rutile GeO2, +1.6% strain along [100], no Poisson relaxation / rigid-ion Morse (force field) / min. optical phonon freq. at Γ (imag. as negative): 215.0 cm⁻¹
Ni4InGaAl2 (Pmmm, No. 47) / PBE / min. optical phonon freq. at Γ (imag. as negative): 86.54 cm⁻¹